LiAg3TiS4 (P-43m) by PBEsol+U -> bulk modulus B_0 37 GPa
Mg6AgSn (P4/mmm) by SevenNet-l3i5 (machine-learned potential) -> bulk modulus B_0 44 GPa